r²SCAN gives Lu₂MnS₄ thiospinel a largest atomic moment of 4.28 μB, a magnetisation of 0.00 T and a lead of parallel spins over the best other order of -6 meV per magnetic atom. r2SCAN+rVV10 predicts that PtTh₂OCl (P3̄m1, trigonal) has a largest atomic moment of 0.10 μB, a magnetisation of 0.06 T and a size of the spin polarisation at Fermi level of 46 %. r²SCAN gives EuPtN (P4₂/mmc, tetragonal) a largest atomic moment of 6.62 μB, a magnetisation of 1.49 T, a size of the spin polarisation at Fermi level of 38 % and a lead of parallel spins over the best other order of 4 meV per magnetic atom. r2SCAN+U predicts that MnVO₃F₃ (R3, rhombohedral) has a largest atomic moment of 2.51 μB, a magnetisation of 0.40 T and a lead of parallel spins over the best other order of 1 meV per magnetic atom. r²SCAN predicts that FeMoO₄ (I4₁md, tetragonal) has a largest atomic moment of 3.62 μB, a magnetisation of 0.00 T, a size of the spin polarisation at Fermi level of 0.0 % and a lead of parallel spins over the best other order of -17 meV per magnetic atom. r²SCAN gives LaMg₂RuO₆ (P2₁, monoclinic) a largest atomic moment of 1.52 μB, a magnetisation of 0.00 T and a lead of parallel spins over the best other order of -23 meV per magnetic atom. r²SCAN predicts that Ti₃ReCu (I4mm, tetragonal) has a largest atomic moment of 0.07 μB, a magnetisation of 0.03 T and a size of the spin polarisation at Fermi level of 13 %. r2SCAN+rVV10 gives FeTcI₆ (Pm, monoclinic) a largest atomic moment of 3.59 μB, a magnetisation of 0.00 T and a lead of parallel spins over the best other order of -51 meV per magnetic atom.